Computed values

1. a-SiO2 (4.1 OH/nm²), full inhibitor layer of 3-hexyne (bound by hexyne + H* → C6H11*), inhibitor coverage 3.4 nm⁻² (molecules), 1.45 nm² cell: r²SCAN+rVV10 (remark: this method missed its lab check on layers' densities and losses; one patch of a glass that a learned potential made; the layer with a gap isn't in its best packing; the slab has a lower form; this layer may not form) re-adsorption reaction energy of the least strongly bound molecule -1.52 eV